BInN2 (P-4m2) was studied in mBJ, where its electron effective mass equals 0.25 mₑ.

Experimentally, unstrained CdTe (zincblende, F-43m) has an electron mass of 0.11 m_e (300 K). zinc-blende CdTe (F-43m) (+1.5% biaxial strain parallel to (001)) was studied in DFT-PBEsol, where its electron effective mass equals 0.05 mₑ.

Within GLLB-SC, fluorite CaF2 (+1% biaxial strain parallel to (111)) is found to have an electron effective mass of 0.62 mₑ.

Within DFT-r2SCAN, CCaN2 (R-3m) (6 GPa) (remark: doubtful) is found to have an electron effective mass of 0.58 mₑ.

ordered Mg0.5Zn0.5Se (R3m) was studied in DFT (LDA), where its electron effective mass equals 0.13 mₑ.

Within DFT-PBEsol, CsAuBr3 (I4/mmm) (on the lattice of CsAuI3) is found to have an electron effective mass of 0.42 mₑ.

B4 MgO (cell parameters taken from ZnO) was studied in DFT-PBEsol, where its electron effective mass equals 0.34 mₑ.

Within DFT-PBEsol, c-BN (+1% biaxial strain parallel to (111)) is found to have an electron effective mass of 0.38 mₑ.

Al3AsSb2 (P3m1) (ε_[0001] = +1.5%, uniaxial) was studied in DFT-PBEsol, where its electron effective mass equals 0.09 mₑ.

Experimentally, CdS (P63mc) at ambient pressure has an electron mass of 0.2 m_e (0 K). Within DFT-r2SCAN, cubic CdS (F-43m) (8 GPa) is found to have an electron effective mass of 0.16 mₑ.

Within DFT-r2SCAN, As2Fe (Pnnm) (ε_[100] = -1.5%, uniaxial) is found to have an electron effective mass of 1.45 mₑ.

wurtzite AlN (P63mc) (-1% biaxial strain in the (0001) plane) was studied in DFT-r2SCAN, where its electron effective mass equals 0.32 mₑ.